{"compound": "interstitial O in amorphous InGaZnO4 of low density (5.24 g/cm³)", "system": "at a site where it rests at charge 0 as a peroxide ion, with O bonded to Ga at 1.87 Å, Zn at 2.11 Å, and O bonded to Ga at 1.91 Å, In at 2.54 Å", "method": "DD-PBE0", "remark": "a learned potential made the glass; not checked against measurements, and a related check on crystals missed; a single hole may be bound too weakly; one site in one model; a lower form of another sort isn't counted", "(0/−) acceptor level below the conduction band [eV]": 1.26, "(−/2−) double acceptor level below the conduction band [eV]": 2.20, "(0/−) acceptor level above the valence band [eV]": 2.34, "(−/2−) double acceptor level above the valence band [eV]": 1.40}
{"compound": "fluorine substituting for oxygen in amorphous indium gallium oxide with In:Ga = 1:1", "system": "on a threefold-coordinated O site with Ga (1.90, 1.92 Å) and In (2.24 Å) neighbors in the pristine host", "method": "HSE06", "remark": "a learned potential made the glass; not checked against measurements; one site in one model; may include the glass's own relaxation", "(+/−) transition level below the conduction band [eV]": -0.69}
{"compound": "V_O filled by one H in amorphous In-Ga-O, In:Ga = 2:1", "system": "mean of the values at the individual sites", "method": "HSE06", "remark": "a learned potential made the glass; not checked against measurements; the RPA puts such levels lower in energy; leaves out sites that trap nothing, so probably too deep for the whole film; some of its traps are shallow in r2SCAN, and may ionise in a larger cell", "(+/−) transition level below the conduction band [eV]": -1.06, "(+1/-1) charge transition level below the conduction band minimum, after any downhill hop in each charge state [eV]": -1.18}